When the reaction Ni(CH2CHCH2)2(g) + 12 H2O2(g) → Ni(s) + 6 CO2(g) + 5 H2(g) + 12 H2O(g) is calculated with r2SCAN+rVV10//rev-vdW-DF2 (remark: this method missed its lab check, putting depositions too far uphill), the reaction energy (electronic) is -37.68 eV, the reaction free energy at 200 °C with each gas at 1 bar is -44.65 eV, the reaction free energy at 300 °C with each gas at 1 bar is -45.88 eV and the reaction free energy at 400 °C with each gas at 1 bar is -47.10 eV.